Simulation summary

When In3GaAl4 (Pm) is calculated with PET-OMat-S (machine-learned potential) (remark: doubtful: the cell and its end members may not have kept one structure), the energy of mixing from GaAl and InAl in the Pm structure is 2.561 meV/atom.